{"formula": "regular Zn-O bond near the a-Al2O3/a-InGaZn4O7 interface", "case": "0.1 Å into the amorphous InGaZn4O7 from interface 2, total charge 0, reaction: Zn-O + H2O → Zn-OH + H-O", "xc": "DFT (r2SCAN)", "remark": "one path at one site in one model; the bonds that change differ from those named; an end point may not be fully relaxed; more than one step, with one saddle converged; not checked against measurements", "energy of the transition state with respect to the neutral site plus free H2O [eV]": 1.42}